Computed values

According to GGA-PBEsol, Hg3Mg3S5Te (P3m1) (cell parameters taken from Cd3Mg3S5Te) (remark: without LO-TO splitting) has a maximum zone-center phonon frequency (no LO-TO splitting) of 372 cm⁻¹.
According to LDA, BiGa2Al3As6 (P3m1) (remark: without LO-TO splitting) has a maximum zone-center phonon frequency (no LO-TO splitting) of 361 cm⁻¹.